Simulation summary

compound & symmetry & system & method & remark & p-projected spin magnetization within the atom's PAW sphere [electrons] \\
\hline
monoclinic HfO$_{2}$ & P2$_{1}$/c, monoclinic & $\mathrm{Au_{i}}$, charge 0, spin 1/2, about C1 symmetry, nucleus: O with 3 Hf at 2.08 to 2.12 Å, 2.65 Å from the atom with the most spin & HSE & this charge is never the stable one & 0.021 \\